First-principles data

When monoclinic NaLi₃Cl₂I₂ (C2) is calculated with LDA (remark: doubtful: it includes the strain energy of another functional's geometry), the ΔH_mix relative to Li₂ClI (I4̄2d) and Na₂ClI (I4̄2d) is -0.155 meV atom⁻¹.

When NaLiClI (Cc) is calculated with LDA (remark: doubtful: it includes the strain energy of another functional's geometry), the ΔH_mix relative to Li₂ClI (I4̄2d) and Na₂ClI (I4̄2d) is -5.488 meV atom⁻¹.